DFT results

monoclinic ZnGaInO₄ (P2/m, #10), O self-interstitial, Ga and Zn ordered in rows, charge -2, atom: Ga with 5 O at 1.87 to 1.98 Å, 1.9 Å from the defect / r²SCAN ΔSCF (remark: such values missed their lab check, which had only other elements) / core-level Ga 2p binding-energy shift (relative to the perfect crystal) -1.07 eV / initial-state part of the Ga 2p shift (relative to the perfect crystal) -1.03 eV / final-state (screening) part of the Ga 2p shift (relative to the perfect crystal) -0.04 eV